Simulation summary

Within rev-vdW-DF2, OsTe2 [Pnnm] is found to have a magnetic moment per atom of 0.00 μB per atom.